{"compound": "PbGe2SeTe2", "space_group": "P3m1, trigonal", "method": "LDA", "bulk modulus [GPa]": 44}
{"compound": "InGa2BN4", "space_group": "Pm", "method": "HISS", "volume [Å³/atom]": 10.6}
{"compound": "CaCd2ZnSe4", "space_group": "R3m", "system": "at 4 GPa", "method": "MS0", "volume [Å³/atom]": 26.9}
{"compound": "BSe", "space_group": "R-3m", "system": "+2% biaxial strain in the (0001) plane, other dimensions held", "method": "MACE-MPA-0+D3(BJ) (machine-learned potential)", "remark": "doubtful: it relaxed to a cell whose proportions differ from the given one's by over 8%", "energy relative to the unstrained cell [meV/atom]": 9.280, "mean in-plane stress, positive in tension [GPa]": 3.793}
{"compound": "TiVP", "space_group": "Pmmn, orthorhombic", "method": "MACE-MPA-0 (machine-learned potential)", "remark": "doubtful", "elastic constant C44 [GPa]": 121.7, "Poisson's ratio (Hill average)": 0.272, "longitudinal speed of sound in a polycrystal [km/s]": 8.161, "transverse speed of sound in a polycrystal [km/s]": 4.568, "elastic Debye temperature [K]": 640.9}
{"compound": "TiWCoCu", "space_group": "Pmmm, orthorhombic", "method": "SevenNet-l3i5 (machine-learned potential)", "volume [Å³/atom]": 13.5}
{"compound": "RuSi", "space_group": "Pnma, orthorhombic", "method": "PBEsol+DMFT", "largest lasting moment of a d shell in the paramagnet [μB]": 0.102, "largest instantaneous moment of a d shell [μB]": 1.436, "mass enhancement of the quasiparticles": 1.144}
{"compound": "K3Al2GaSb3H3", "space_group": "Cm, monoclinic", "method": "GGA-PBEsol", "volume [Å³/atom]": 25.3}
{"compound": "BaZnCu", "space_group": "P-6m2, hexagonal", "system": "on the lattice of BaAuCu", "method": "r2SCAN+D3(BJ)-ATM", "density of states within about 0.2 eV of the Fermi level [states/eV per atom]": 0.667, "mean Fermi velocity [10⁵ m/s]": 5.335, "Drude plasma energy (mean over directions) [eV]": 4.990, "Drude plasma energy (in the basal plane) [eV]": 5.308, "resistivity times mean free path, ρλ (mean over directions) [10⁻¹⁶ Ω m²]": 13.09, "resistivity times mean free path, ρλ (in the basal plane) [10⁻¹⁶ Ω m²]": 12.34}
{"compound": "Nb2Ta2GeSi", "space_group": "P4mm, tetragonal", "method": "optB86b-vdW", "volume [Å³/atom]": 17.0}
{"compound": "TiAl3-type VPd3", "method": "vdW-DF2", "remark": "without LO-TO splitting", "top optical phonon [cm-1]": 187}
{"compound": "PbTi2O5", "space_group": "Pmmn", "system": "at 1.5 GPa", "method": "TPSSh", "calculated band gap [eV]": 3.04}
{"compound": "NaGaSe2", "space_group": "I-42d, tetragonal", "method": "TASK", "calculated band gap [eV]": 3.57}
{"compound": "InGaAl2N4", "space_group": "Amm2", "method": "LDA", "calculated smallest direct gap [eV]": 1.720}
{"compound": "LuHfTaO6", "space_group": "P42nm, tetragonal", "method": "r2SCAN+D3(BJ)-ATM", "hole mass (harmonic mean over directions) [m_e]": 3.107}
{"compound": "W3TiC2Si2", "space_group": "P3m1", "method": "MS0", "volume [Å³/atom]": 12.7}